Calculated properties

* the reaction Rh(CO)* → Rh* + CO* on Rh(111) precovered with 9.9 AlCl per nm², 1.01 nm² cell: harmonic transition-state theory on RPBE//rev-vdW-DF2 (remark: the layer rearranges into a higher form than its reference, and a lower one may exist; an adsorbed state may be short-lived) log10 of the backward rate constant in s⁻¹ (300 °C, per site at unit coverages) 12.5
* thermal ALD of Mo on Mo(110) using MoF6 and HCHO, doses: 10 Pa for 2 s then 100 Pa for 10 s, with 5 s purges: a mean-field microkinetic model on RPBE//rev-vdW-DF2 (worse than guessing on published processes) (remark: this model missed its lab check; saturation is unsure, as dense layers rebuild the surface; no growth of Mo, with solid C favoured; that may be false, as this functional puts deposition too far uphill; not yet steady) net Mo growth per cycle (400 °C) -0.012 atoms/nm²
* gas-phase dissociation ZrCl2(OMe) → ZrCl(OMe) + Cl: B2GP-PLYP-D3(BJ)//ωB97X-D3(BJ) (remark: not checked against measurements; a ground state's spin is unsure) bond dissociation energy at 0 K 5.41 eV
* amorphous SiO2 with an areal OH density of 4.1 groups/nm², reaction O-H* + (O)2InMe* → (O)3In* + CH4 (later ligand exchange; following O-H* + InMe3 → O-InMe2* + CH4 and then O-H* + O-InMe2* → (O)2InMe* + CH4; the grafted In is bonded to two O of the surface), 1.45 nm² cell: ωB97M-V//r2SCAN+rVV10 with a CCSD(T) cluster correction (remark: not checked against measurements; may be largely strain; one patch of a glass that a learned potential made) reaction energy (to the separated products) 0.45 eV
* the reaction Ti(CH3CH(CH3)O)3(CH3C(CH3)O)* → Ti(CH3CH(CH3)O)3* + CH3C(CH3)O* on N/Ti-terminated TiN(100): rev-vdW-DF2 (remark: this method puts whole depositions too far uphill) reaction energy (each species adsorbed separately) 1.23 eV
* amorphous In-Ga-Zn oxide (In:Ga:Zn = 10:1:1), O atom (bonded to 3 In; 3.89 Å from the defect) at an O vacancy (charge 0; the missing O was bonded to 3 In; nearest metals In at 1.8 Å, In at 2.3 Å, In at 2.3 Å, In at 3.1 Å and In at 3.6 Å): DFT (r2SCAN) (remark: such values missed their lab check; a learned potential made the glass; it may ionize in a larger cell) quadrupole coupling C_Q of ¹⁷O 5.45 MHz, field-gradient asymmetry η 0.44
* a-GaZnO (Ga:Zn = 2:1), O atom (neighbours Ga at 1.85 Å (which has 4 O), Ga at 1.89 Å (4 O), Ga at 1.89 Å (3 O); 3.06 Å from the defect) at an O vacancy holding one H (charge 0; as H on metal; the missing O was bonded to 3 Ga; nearest metals Ga at 1.6 Å, Ga at 2.1 Å, Ga at 2.1 Å, Zn at 3.4 Å and Ga at 3.5 Å): LAK on r2SCAN geometries (remark: not checked against measurements; a learned potential made the glass; this form is never the stable one in HSE06) isotropic ¹⁷O hyperfine coupling -73.5 MHz, principal ¹⁷O hyperfine value (smallest in size) -64.9 MHz, principal ¹⁷O hyperfine value (middle in size) -65.2 MHz, principal ¹⁷O hyperfine value (largest in size) -90.5 MHz
* diamond cubic Si (Fd-3m), Cu on Si's site, net spin 1 μB at charge 0 and 0 μB at charge -1: DFT (r2SCAN) (remark: the spin is unsure) mass-weighted displacement ΔQ between the charge states (0/-1) 3.21 amu^½ Å, largest displacement of an atom between the charge states (0/-1) 0.19 Å
* aqueous conversion of [Bi(NH3)5(H2O)2]³⁺ (distorted pentagonal bipyramidal, singlet) to [Bi(NH3)5]³⁺ (square pyramidal, singlet), balanced by liquid water: r2SCAN-D4/SMD//B3LYP-D4 with no outer waters (remark: not checked against measurements) standard Gibbs energy change at 25 °C -5.9 kJ/mol
* amorphous form of InGaZnO4, Zn atom (bonded to 4 O at 1.93 to 2.06 Å), defect-free, quenched sample 8: r2SCAN with semicore states (remark: such values missed their lab check; a learned potential made the glass; the sign means little, as η is near 1) quadrupole coupling C_Q of ⁶⁷Zn 26.7 MHz
* non-crystalline In–Ga–Zn oxide with [In]:[Ga]:[Zn] = 2:2:1, H atom (neighbours In at 1.87 Å (which has 5 O), In at 2.03 Å (5 O); nearest O at 2.55 and 2.76 Å) at interstitial H (charge -1; as H on metal; nearest metals In at 1.9 Å, In at 2.0 Å, In at 2.8 Å, In at 3.1 Å and In at 3.4 Å): HSE06 on r2SCAN geometries (remark: such values missed their lab check, which had only other elements; a learned potential made the glass; usually not the lowest form at this charge) quadrupole coupling C_Q of ²H 0.059 MHz, field-gradient asymmetry η 0.11
* reaction SiN(C(CH3)(NCH(CH3)2))(CH(CH3)2)* → iPr-amd* + Si* on Ni/Si-terminated NiSi(111), iPr-amd: N,N'-diisopropylacetamidinate: harmonic transition-state theory on RPBE//rev-vdW-DF2 (remark: the barrier may be too low, as DFT didn't follow the whole path) log10 of the forward rate constant in s⁻¹ (200 °C) 3.6, log10 of the forward rate constant in s⁻¹ (300 °C) 5.2, log10 of the forward rate constant in s⁻¹ (400 °C) 6.4, log10 of the backward rate constant in s⁻¹ (300 °C, per site at unit coverages) 6.0
* IrO2 (P42/mnm), Ru migration by the interstitial mechanism: HSE06 on r2SCAN geometries (remark: not checked against measurements; a hybrid on so coarse a k-mesh is unreliable in a metal) migration barrier (along [001]) -4.04 eV
* zinc-blende GaAs, O substitutional on As, charge 0, spin 1/2, about C3v symmetry, nucleus: As with 4 Ga at 2.45 to 2.46 Å, 10.08 Å from the atom with the most spin, mean of 3 alike: r2SCAN on HSE06 geometries (remark: this charge is never the stable one) net spin on the atom (in its Voronoi cell) 0.003 electrons
* non-crystalline In–Ga–Zn oxide with [In]:[Ga]:[Zn] = 3:1:2, In atom (bonded to 5 O at 2.08 to 2.23 Å) (the lower in coupling of 2 such), defect-free, quenched sample 1: LAK on r2SCAN geometries (remark: such values missed their lab check, which had only other elements; a learned potential made the glass) quadrupole coupling C_Q of ¹¹⁵In -129 MHz
* monoclinic HfO2 (No. 14), interstitial Ru atom, in the lowest form on its migration path: DFT-PBEsol (remark: the supercell may bias an open shell's anisotropy; not checked against measurements) lowest principal value of the elastic dipole (positive if it expands the crystal) (charge +1, Fermi level at the valence band top) 3.3 eV, middle principal value of the elastic dipole (positive if it expands the crystal) (charge +1, Fermi level at the valence band top) 9.8 eV, highest principal value of the elastic dipole (positive if it expands the crystal) (charge +1, Fermi level at the valence band top) 16.1 eV